DFT results

We ran LDA on TaInMn₂O₆ (space group #146) and found that its maximum atom-resolved spin moment is 4.413 μ_B.
We ran LDA+SOC on Co₄MoNb(101̄0) surface (space group #164) (4.0 Å film) (remark: doubtful: it includes the strain energy of another functional's geometry) and found that its surface formation energy is 3.1 J/m².
We ran HSE06 on HgSb₂(110) surface (space group #141) (10.3 Å film) and found that its vacuum work function is 4.5 eV.
We ran r²SCAN on boron at the oxygen position (B_O) in AuFe₃O (space group #63) (1 in 6) and found that its substitutional energy is 2.8 eV.